First-principles data

AuSn<sub>2</sub> in Pbca, +1.5% (001) biaxial strain by SCAN => near-Fermi-level density of states (DOS, window half-width ≈ 0.4 eV) 0.358 states/eV per atom
Ir<sub>3</sub>O<sub>8</sub>W in C2/m, (100) plane strained biaxially by +1.5%, remaining dimensions unchanged by GGA-PBEsol => average nearest-neighbor distance 1.979 Å, smallest first-neighbour distance of oxygen 1.965 Å, maximum distance from O to its first-shell neighbors 2.068 Å